First-principles data

Compound; Symmetry; Method; Static refractive index n(0); High-frequency dielectric constant; Index of refraction at 589 nm; Long-wavelength birefringence; Birefringence value (Δn) at λ = 589 nm; Direct absorption onset at α = 1 μm⁻¹ [eV]
Ba3NdRu2O9 (barium neodymium ruthenium oxide); P63/m, No. 176; r²SCAN shifted to the HSE06 gap; 2.39; 5.71; 2.40; 0.294; 0.619; 1.72